Calculated properties

Crystal & Symmetry & Case & Functional & Ionization potential (IP) [eV] \\
\hline
Ge(SO3)(SeO3) & P2_13 & (100) surface & r2SCAN+rVV10 & 7.8 \\
Mn13Ge2I24(0001) & P-3 & - & r2SCAN & 5.5 \\
MgBe2Zn2Po5 & C2 & (20-1) surface & r2SCAN & 5.1 \\
Pb2InTe2I(010) & Cmcm & - & r2SCAN & 4.1 \\